* amorphous SiO2 with 4.1 OH per nm², reaction O-H* + Si3H8 → O-SiH2(SiH3)* + SiH4 (first ligand exchange), 1.45 nm² cell: transition-state theory on HSE06-D3(BJ)//r2SCAN+rVV10 with a CCSD(T) cluster correction (remark: r2SCAN+rVV10 missed its lab check on barriers; one patch of a glass that a learned potential made) lg(k/s⁻¹) for passage over the barrier from the adsorbed state at 300 °C -5.7, lg(k/s⁻¹) for passage over the barrier from the adsorbed state at 400 °C -3.1